r2SCAN predicts that monoclinic Si6CN7 (space group Pm) (middle pair) has a net spin moment of the cell of 2 μB and a largest spin moment on one atom of 0.397 μB.
r2SCAN gives the orthorhombic Si3CGe2(1 0 0) surface (space group Imm2) (9.0 Å film) (remark: doubtful: it includes the strain energy of another functional's geometry) a surface energy of 1.15 J/m².